Computed values

AlN (P63mc), ordered alloy with zinc at a site fraction x = 1/8 on the aluminum sublattice, wurtzite structure, neutral Al7ZnN8 cell of symmetry P3m1, in shear on (10-10) along [-12-10], other stresses relaxed; r2SCAN; strain energy (at 1.4% shear strain): 0.6 meV/atom; strain energy (at 3.5% shear strain): 3.7 meV/atom; strain energy (at 7% shear strain): 15.1 meV/atom; strain energy (at 10.5% shear strain): 34.5 meV/atom; strain energy (at 14% shear strain): 61.5 meV/atom; strain energy (at 17.5% shear strain): 94.9 meV/atom